Simulation summary

When the recoil ejection of H from the surface of Si(100)-(2×1), with one H on each dimer atom, then modified (added HF: 0.8 per nm²) (kick along the outward normal to the H atom, which has 1 H-Si bond to the surface and lies 0.01 Å below the highest atom, 1.18 nm² cell at 0 K) is calculated with DFT (r2SCAN) (remark: Bader's method divides the host's own bonds unreliably), the mean Bader charge of the Si bonded to it (before the kick) is 0.58 e.